DFT results

At the r2SCAN+rVV10 level, La in place of Hf at the 180° domain wall on (010) in polar orthorhombic (Pca21) HfO2 (with the tetragonal pattern reversed and the polar layers in register, which is locally Pbca, charge -1, defect at (0, 0, 0) of the non-polar parent's cell, one defect per 53 Å² of wall) shows a min. La bond length (most stable DW site) of 2.23 Å, a Bader charge of La at its most stable site at the domain wall of 2.14 e, a minimum La bond length in the lower-energy domain of 2.22 Å and a net Bader charge of La in the lower-energy domain of 2.14 e.